{"compound": "t-HfO2:Mg (P42/nmc) with 3.12% Mg on the cation sublattice and 1.56% charge-compensating V_O on the O sublattice", "system": "in-plane lattice fixed to the polar phase's (001) plane at -2% biaxial strain, most stable orientation of this phase, one Hf31MgO63 special quasirandom structure", "method": "r2SCAN+rVV10", "mean qB(Mg) [e]": 1.77, "mean qB(Hf) [e]": 2.73, "mean qB(O) [e]": -1.37}
{"compound": "polar Pca2₁ phase of HfO2 with 9.38 cat.% Mg and compensating vacancies on 4.69% of O sites", "system": "σ = 0, single SQS configuration, Hf29Mg3O61", "method": "r2SCAN+rVV10", "mean qB(Mg) [e]": 1.76, "mean qB(Hf) [e]": 2.72, "mean qB(O) [e]": -1.38}
{"compound": "vacancy-compensated Mg-doped Hf0.5Zr0.5O2 in the antipolar Pbca structure, 3.12% Mg on cation sites, 1.56% V_O on O sites", "system": "σ = 0, single SQS configuration, Zr16Hf15MgO63", "method": "r2SCAN+rVV10", "mean qB(Mg) [e]": 1.77, "mean qB(Hf) [e]": 2.73, "mean qB(Zr) [e]": 2.69, "mean qB(O) [e]": -1.36}
{"compound": "t-Hf0.5Zr0.5O2:Mg (P42/nmc) with 3.12% Mg on the cation sublattice and 1.56% charge-compensating V_O on the O sublattice", "system": "in-plane lattice fixed to the polar phase's (001) plane at 0% biaxial strain, most stable orientation of this phase, one Zr16Hf15MgO63 special quasirandom structure", "method": "r2SCAN+rVV10", "mean qB(Mg) [e]": 1.77, "mean qB(Hf) [e]": 2.73, "mean qB(Zr) [e]": 2.69, "mean qB(O) [e]": -1.36}
{"compound": "wurtzite AlN with Mg on 25% of the cation sites and Zr on 25% of the cation sites, with the dopants filling adjacent basal planes in turn", "system": "stress-free, Al24Mg12Zr12N48 cell", "method": "r2SCAN+rVV10", "mean qB(Mg) [e]": 1.69, "mean qB(Zr) [e]": 2.23, "mean qB(Al) [e]": 2.49, "mean qB(N) [e]": -2.22}
{"compound": "magnesium-doped tetragonal Hf0.5Zr0.5O2 (P42/nmc), 3.12% of cation sites, with O vacancies on 1.56% (compensating) plus 3.12% (uncompensated) of O sites", "system": "σ = 0, single SQS configuration, Zr16Hf15MgO61", "method": "r2SCAN+rVV10", "remark": "the tetragonal cell is distorted, and is tetragonal only on average", "mean qB(Mg) [e]": 1.77, "mean qB(Hf) [e]": 2.71, "mean qB(Zr) [e]": 2.57, "mean qB(O) [e]": -1.37}
{"compound": "vacancy-compensated Mg-doped ZrO2 (monoclinic, P21/c) with 6.25% Mg on cation sites and 3.12% vacancies on O sites", "system": "in-plane lattice fixed to the polar phase's (001) plane at 0% biaxial strain, most stable orientation of this phase, one Zr30Mg2O62 special quasirandom structure", "method": "r2SCAN+rVV10", "mean qB(Mg) [e]": 1.77, "mean qB(Zr) [e]": 2.67, "mean qB(O) [e]": -1.35}
{"compound": "t-ZrO2:Mg (P42/nmc) with 3.12% Mg on the cation sublattice and 1.56% charge-compensating V_O on the O sublattice", "system": "in-plane lattice fixed to the polar phase's (111) plane at -1% biaxial strain, most stable orientation of this phase, one Zr31MgO63 special quasirandom structure", "method": "r2SCAN+rVV10", "mean qB(Mg) [e]": 1.77, "mean qB(Zr) [e]": 2.69, "mean qB(O) [e]": -1.35}
{"compound": "polar Pca2₁ phase of HfO2 with 6.25 cat.% Mg and compensating vacancies on 3.12% of O sites", "system": "(111) film, equibiaxial strain +2%, one SQS realization, cell contents Hf30Mg2O62", "method": "r2SCAN+rVV10", "mean qB(Mg) [e]": 1.76, "mean qB(Hf) [e]": 2.73, "mean qB(O) [e]": -1.38}
{"compound": "t-Hf0.5Zr0.5O2:Mg (P42/nmc) with 6.25% Mg on the cation sublattice and 3.12% charge-compensating V_O on the O sublattice", "system": "σ = 0, single SQS configuration, Hf15Zr15Mg2O62", "method": "r2SCAN+rVV10", "mean qB(Mg) [e]": 1.77, "mean qB(Hf) [e]": 2.73, "mean qB(Zr) [e]": 2.69, "mean qB(O) [e]": -1.37}
{"compound": "wurtzite AlN co-doped with 25% Mg and 25% Hf on the cation sublattice, with the dopants restricted to every other basal plane", "system": "Al24Mg12Hf12N48 periodic cell, no epitaxial constraint, relaxed lattice", "method": "r2SCAN+rVV10", "mean qB(Mg) [e]": 1.69, "mean qB(Al) [e]": 2.48, "mean qB(Hf) [e]": 2.30, "mean qB(N) [e]": -2.24}
{"compound": "Mg-doped layered hexagonal ZnO (66.7% of cation sites, layers held flat)", "system": "wz (0001) in-plane lattice, ε∥ = +2%, 1 SQS, Mg32Zn16O48", "method": "r2SCAN+rVV10", "mean qB(Mg) [e]": 1.74, "mean qB(Zn) [e]": 1.29, "mean qB(O) [e]": -1.59}